Crystal & Symmetry & Functional & Result \\
\hline
MgPd$_2$Ga$_4$ & P4$_2$/mnm, no. 136 & r²SCAN & states at the Fermi level 0.31 per eV per atom \\
La2Pd4BiAs3 & P-4m2 & r²SCAN & interband ε2 (3 eV) 11; interband ε2 (5 eV) 8.2 \\